Task: estimate the PBE+D3(BJ) result for PbZnSSe (P3m1, no. 156) (uniaxially strained by -1.5% along [1-100]) (remark: doubtful: the gap is so narrow that the bands may be inverted).
Answer: electron effective mass 0.11 electron masses